Compound, Symmetry, Theory, Width of the spectral range with hyperbolic behavior [eV], C*, CIELAB L*, "a* (+ red, − green)", b*, Lowest of the three principal plasma energies [eV]
Ti3Mo, Cmcm, r2SCAN meta-GGA, 0.00, 5, 78, 3, 4, 3.50
Ti2ZnO, Cmcm, r2SCAN meta-GGA, 0.00, 2, 80, -2, -1, 1.12
ThOs₂Si₂, I4/mmm, r2SCAN meta-GGA, 0.00, 3, 69, -2, -1, 3.64
Ti₃Zn₂Ga, Cmmm, r2SCAN meta-GGA, 0.00, 3, 77.2, 0.00, 3, 2.90
TbSb, Pm-3m, r2SCAN meta-GGA, 0.00, 8, 68, -6, -6, 3.84
Ho₂Ni₂Al, Immm, r2SCAN meta-GGA, 0.00, 2, 79, 0.00, 2, 2.81
Hf₅Ge₃, P6₃/mcm, r²SCAN+rVV10, 0.00, 5, 77, -3, 4, 2.61
ErOsGa₃, Pm3̄m, r2SCAN meta-GGA, 0.00, 2, 76, -1, -2, 3.62